| crystal | case | functional | isotropic hyperfine parameter A_iso of ¹⁴N [MHz] | axial part b of the ¹⁴N hyperfine interaction (A∥ = a_iso + 2b) [MHz] | ¹⁴N NQCC [MHz] | spin-up minus spin-down electron count in the atom's Voronoi cell [electrons] |
|---|---|---|---|---|---|---|
| AlN | pair made of a substitutional Hf impurity at the Al site and a N interstitial (Hf_Al–N_i), charge +1, spin 1/2, about C1 symmetry, nucleus: N with 1 N at 1.34 Å, 1 Al at 1.80 Å and 1 Hf at 2.05 Å, part of the defect and with the most spin | PBEsol on HSE06 geometries | 14.6 | 25.4 | -3.84 | 0.493 |